Simulation summary

perovskite BaTiO₃ with 4 Ba replaced by Sr and 4 Ti by Zr in a supercell of 8 formula units, one quasi-random cell, stress-free by HSE06 on r2SCAN+rVV10 geometries (remark: not checked against measurements) → energy of formation from the perovskites, 0.5 BaTiO₃ + 0.5 SrZrO₃ 36.7 meV per formula unit